DFT results

HSE06 (relaxed in HSE06) gives self-trapped holes (a peroxide at charge +2) in amorphous Ga-Zn oxide (Ga:Zn = 1:1) (remark: a learned potential made the glass; not checked against measurements, and a related check on crystals missed) a standard deviation over sites at the top of the valence band of the effective correlation energy U of 0.42 eV.